First-principles data

Sn_Si at the a-Ti0.50Si0.50/Si contact (sample 16, plane 2, site 4, neighbours: 3 Ti, 3 Si) | r²SCAN | volume added by the dopant 9.88 Å³ | energy left once the dopant is taken out -0.00014 eV | volume change left once the dopant is taken out, in size 0.17 Å³
carbon diffusion step along C–C–C on the Si(III), O and Si(IV) positions, respectively, at the interface between (111) silicon and SiO2 (model A, across site no. 41, where the Si–O–Si angle is 159°) | PET-MAD (a learned potential) | energy change in the hop 0.000 eV | migration barrier 1.97 eV
W Σ9(114) GB with Si and C interstitials at sites 1 and 3, respectively | r²SCAN | segregation energy per defect -1.67 eV | boundary energy 0.102 J/m² | excess volume 0.864 Å | specific resistance 1.728 fΩ m²
a-Ti0.50Si0.50/Si (contact sample 13, dopant: B_Si, plane 5, site 1, NN: 4 Si) | r2SCAN (VASP, relaxed, k points: 4) | segregation energy from the bulk -0.38 eV | shift of the electron barrier 0.945 eV | volume added by the dopant -9.59 Å³
Sb hopping along Si³⁺-O-Si⁴⁺ at a thick rough Si(001)/SiO2 interface, model E (across 7: Si-O-Si 129°) | PET-MAD (a learned potential) | formation energy relative to the atom in crystalline Si 3.08 eV | migration barrier 0.738 eV
Σ27(115) grain boundary in Cu, second form, with Si in hole 1 and H in hole 2 | PET-MAD (a learned potential) | segregation energy per defect 0.0714 eV | boundary energy 0.938 J/m² | excess volume 1.09 Å
O hopping along NH(for O)-Si⁴⁺-CH2(for O) in amorphous SiO2, model A (around 116: Si-O-Si 154° and 141°) | r2SCAN (VASP, relaxed, arrangements: 3) | energy change in the hop -1.82 eV | migration barrier 2.62 eV
As for Si in the film (site 11, with 4 Ti and 3 Si as neighbours) at a contact of amorphous Ti0.50Si0.50 on Si, wide sample 5 | a tunnelling model on HSE06 + SOC | log10 of the contact resistivity in Ω cm² -8.96